Computed values

DD-RSH-CAM gives the O vacancy in calcio-olivine (Ca<sub>2</sub>SiO<sub>4</sub>) (site 8d at 0.16 0.56 0.3) (remark: further charges may be stable) a transition level above valence band (+2/0) of 5.02 eV and a transition level below conduction band (+2/0) of 3.16 eV. HSE06 predicts that a random alloy of Sc0.125Bi0.875VO4 (I41/amd) has a computed band gap with spin-orbit coupling of 3.65 eV, a computed gap bowing of 1.10 eV and a bowing with spin-orbit coupling of 1.22 eV. HSE06 gives C on O's site in Sr2PO3N (Pnma) (site 8d at 0.23 0.53 0.33) a transition level above valence band (+2/+1) of 1.04 eV, a transition level below conduction band (+2/+1) of 4.21 eV, a transition level above valence band (+1/0) of 1.98 eV, a transition level below conduction band (+1/0) of 3.27 eV, a transition level above valence band (0/-1) of 2.11 eV and a transition level below conduction band (0/-1) of 3.14 eV. HSE06 gives a (101)-oriented surface of Cs<sub>2</sub>CrO<sub>4</sub> (Pnma, orthorhombic) (O termination above O, from the bulk band edges) an ionization potential of 7.34 eV. r²SCAN+rVV10 with HSE06 band edges gives S on In's site in In2Se2S (I41md) (in the growth that favours it most) (remark: From another starting structure this defect rearranged the whole cell, so a lower form exists, its energies are upper limits, and its levels may be wrong) a formation energy with Fermi level at valence band top (charge +3) of 1.45 eV, a formation energy with Fermi level at valence band top (charge +2) of 1.38 eV, a formation energy with Fermi level at valence band top (charge +1) of 1.26 eV, a formation energy with Fermi level at valence band top (charge 0) of 1.80 eV and a formation energy with Fermi level at valence band top (charge -1) of 2.79 eV. HSE06 gives the Zn vacancy in Mg<sub>2</sub>Zn<sub>3</sub>SeS<sub>4</sub> (I-4m2, tetragonal) (site 2a at 0 0 0) (remark: further charges may be stable) a transition level above valence band (+4/+2) of 0.05 eV, a transition level below conduction band (+4/+2) of 3.48 eV, a transition level above valence band (+2/0) of 0.84 eV, a transition level below conduction band (+2/0) of 2.69 eV, a transition level above valence band (0/-2) of 1.29 eV and a transition level below conduction band (0/-2) of 2.24 eV. r²SCAN predicts that a (21-2)-oriented surface of Ta<sub>3</sub>S<sub>5</sub> (P1, triclinic) (2 Ta (out of 5 Ta) termination above 5 S and, on the other side, 3 Ta (out of 5 Ta) termination above TaS<sub>5</sub>) has a mean surface energy of 1.36 J/m² and a mean tensile surface stress averaged over directions of 1.0 N/m. r²SCAN predicts that a (010)-oriented surface of CuGaSeS (Cc, monoclinic) (GaSeS termination above Cu) has a surface energy of 0.46 J/m2. r²SCAN with HSE06 band edges gives a Zr antisite on the Sr site in Sr<sub>2</sub>Zr<sub>3</sub>O<sub>8</sub> (C2/m, monoclinic) (remark: further charges may be stable) a unpaired electrons (charge +2) of 0.00 and a unpaired electrons (charge +1) of 1. r²SCAN+rVV10 with HSE06 band edges gives a Pm dopant on a Zn site in Zn<sub>3</sub>BeTe<sub>4</sub> (I-42m, tetragonal) (site 2a at 0 0 0) a unpaired electrons outside 4f shells (charge +1) of 0.00, a unpaired electrons outside 4f shells (charge 0) of 1, a unpaired electrons outside 4f shells (charge -1) of 0.00 and a unpaired electrons outside 4f shells (charge -2) of 1. r²SCAN predicts that a (101)-oriented surface of BaNb<sub>7</sub>O<sub>9</sub> (P4/mmm, tetragonal) (half a plane of O termination above Nb<sub>2</sub>O<sub>2</sub>) has a tensile surface stress averaged over directions of 1.3 N/m. r²SCAN with HSE06 band edges predicts that the O vacancy in Mg<sub>5</sub>CdO<sub>6</sub> (C2/m, monoclinic) (site 8j at 0.24 0.18 0.24) (remark: further charges may be stable) has an emission width at 300 K (electron capture at charge +2) of 0.67 eV. HSE06 gives a (101)-oriented surface of tetragonal LaVO<sub>4</sub> (I4<sub>1</sub>/amd, tetragonal) (La termination above 2 O, from the bulk band edges) an electron affinity of 1.65 eV. r²SCAN+rVV10 predicts that dilute-limit Al incorporation in Eu<sub>3</sub>InO (Pm-3m, cubic) (remark: it replaces In) has a heat of solution at saturation of 0.00 eV and a change of volume of -3.4 Å³ per solute atom. r²SCAN gives a substitutionally disordered alloy of PdSi<sub>0.75</sub>Ge<sub>0.25</sub> (Pnma, orthorhombic) a formation energy of -0.48 eV/atom. r²SCAN gives the (001) surface of Sr4Cu3Mn2O4S4 (Ibam) (ending in half a plane of Cu over 2 S) a work function of 4.66 eV. r²SCAN predicts that the (-112) surface of Y11Nb3O24 (P1) (ending in O over 5 O, from the bulk band edges) has an electron affinity of 2.76 eV. r²SCAN with HSE06 band edges predicts that a P dopant on a S site in BiGa<sub>2</sub>S<sub>4</sub> (P4/nnc, tetragonal) (in the growth that favours it most) has a formation energy with Fermi level at valence band top (charge +1) of 0.88 eV, a formation energy with Fermi level at valence band top (charge 0) of 1.49 eV and a formation energy with Fermi level at valence band top (charge -1) of 2.40 eV. r²SCAN predicts that a (001)-oriented surface of Sc<sub>8</sub>C<sub>2</sub>N<sub>3</sub> (C2/m, monoclinic) (half a plane of N termination above 3 Sc) has a surface energy of 1.79 J/m2. r²SCAN predicts that a (20-1)-oriented surface of Ba<sub>2</sub>Nb<sub>6</sub>O<sub>15</sub>(TeO<sub>3</sub>)<sub>2</sub> (C2/m, monoclinic) (half a plane of O termination above 3 O) has a surface energy of 0.68 J/m2. HSE06 gives a F dopant on an O site in ScAlCO (P6<sub>3</sub>mc, hexagonal) a transition level above valence band (+1/0) of 2.15 eV and a transition level below conduction band (+1/0) of 0.02 eV. r²SCAN+U gives the (100) surface of Sr2Mn2SnO8 (C2/m) (ending in Sr over 4 O, from the bulk band edges) an ionization potential of 2.70 eV. r²SCAN with HSE06 band edges gives H at an interstitial site in zircon-type ZrSiO<sub>4</sub> a transition level above valence band (+1/-1) of 4.63 eV and a transition level below conduction band (+1/-1) of 1.82 eV. r²SCAN+rVV10 predicts that CrSeS (P6<sub>3</sub>mc, hexagonal) has an exfoliation energy of 21.9 meV/Å², an exfoliation energy of 65 meV/atom, an exfoliation energy from a better stacking of 22.7 meV/Å² and a layer step in vacuum level of 0.69 eV.